Computed values

Cu2Al, (001) film, about 8 Å thick ({0001} on the underlying hexagonal axes) by DFT (PBEsol) => vacuum work function 4.76 eV
BaMgCuAs2 (I-4m2), (100) surface, 8.4 Å film by mBEEF => vacuum work function 3.36 eV
PtPd (P-6m2), (11-20) surface, 9.5 Å film by HSE12 => vacuum work function 5.28 eV
MgFe6Ge4, (0001) film, about 13 Å thick (on the ordered crystal's own axes) by DFT (PBEsol) => vacuum work function 4.78 eV
Ag1 Al7 (11-20) surface (R-3m, rhombohedral), 5.7 Å thick film by SOGGA => vacuum work function 4.21 eV
Au3 In4 Sn2 (100) surface (I-4m2, tetragonal), 9.3 Å thick film by r2SCAN+SOC => vacuum work function 4.43 eV
Ba1 Pt4 Si4 (100) surface (I4/m, tetragonal), 4.2 Å thick film by DFT (r2SCAN) => vacuum work function 4.53 eV
Al4 Cu1 Pt1 (100) surface (C2/m, monoclinic), 20.2 Å thick film by TM => vacuum work function 4.22 eV
In1 Rh2 Sn1 (100) surface (I4/mmm, tetragonal), 6.5 Å thick film by hybrid DFT (HSE06) => vacuum work function 4.53 eV
Au2 Cu1 Sn3 (110) surface (Cmcm, orthorhombic), 8.3 Å thick film by SG4 => vacuum work function 4.28 eV
SrLaNiO4 (I4mm), (100) surface, 9.5 Å film by hybrid DFT (HSE06) => vacuum work function 4.28 eV
Se4 Ti5 (101) surface (I4/m, tetragonal), 12.9 Å thick film by DFT (PBEsol) => vacuum work function 3.49 eV
Pd1 Sc1 (001) surface (Cmcm, orthorhombic), 8.9 Å thick film by hybrid DFT (HSE06) => vacuum work function 3.80 eV
Si2 V2 W1 (100) surface (P4/mbm, tetragonal), 12.9 Å thick film by DFT (PBEsol) => vacuum work function 4.73 eV
Al1 Mn2 Si1 (100) surface (I4/mmm, tetragonal), 7.5 Å thick film by r2SCAN+rVV10 => vacuum work function 4.53 eV
Mg1 Zn2 (001) surface (C2/c, monoclinic), 7.2 Å thick film by DFT (r2SCAN) => vacuum work function 3.86 eV
Co2 Ni1 Si5 V1 (11-20) surface (P3m1, trigonal), 3.8 Å thick film by vdW-DF-C09 => vacuum work function 4.59 eV
NbMo2Pt (Ama2), (110) surface, 6.1 Å film by hybrid DFT (HSE06) => vacuum work function 4.20 eV
Ir4 Mg1 (110) surface (I4/m, tetragonal), 4.3 Å thick film by DFT (PBEsol) => vacuum work function 4.82 eV
K2MgCoH6 (P-3m1), (11-20) surface, 8.6 Å film by DFT (r2SCAN) => vacuum work function 2.52 eV
IrB2 (Pmmn), (100) surface, 7.8 Å film by WC => vacuum work function 5.26 eV
YZr2Ga, (110) film, about 8 Å thick (on the ordered crystal's own axes), with Hf for the outermost Zr by DFT (r2SCAN) => vacuum work function 3.25 eV
Ca1 Co1 Ni1 Si2 (100) surface (I-4m2, tetragonal), 5.8 Å thick film by hybrid DFT (HSE06) => vacuum work function 3.93 eV
As1 La1 N1 Zn1 (11-20) surface (P6_3mc, hexagonal), 10.0 Å thick film by GAM => vacuum work function 4.00 eV
In1 Ni1 O3 (11-20) surface (R3c, rhombohedral), 10.4 Å thick film by DFT (PBEsol) => vacuum work function 5.76 eV
Au1 Ba1 Mg2 Pt1 (100) surface (I4mm, tetragonal), 6.6 Å thick film by DFT (PBEsol) (remark: doubtful) => vacuum work function 3.38 eV
Y8RuCu2 (C2/m), (110) surface, 9.6 Å film by DFT (r2SCAN) => vacuum work function 2.97 eV
AuAg4 (I4/m), (110) surface, 4.5 Å film by hybrid DFT (HSE06) (remark: doubtful) => vacuum work function 4.11 eV
Ge1 Mg2 Pt1 Sr1 (100) surface (I4mm, tetragonal), 4.4 Å thick film by r2SCAN+SOC => vacuum work function 2.58 eV
Ag1 Pt1 Sc1 Zn1, slab model of the (110) surface, ~9 Å thick by BEEF-vdW => vacuum work function 4.25 eV
C1 P2 Sc4 (100) surface (Pbam, orthorhombic), 12.9 Å thick film by SCAN+rVV10 => vacuum work function 3.76 eV
Ge1 Ti1 V1 (001) surface (Pnma, orthorhombic), 8.0 Å thick film by DFT (r2SCAN) => vacuum work function 4.18 eV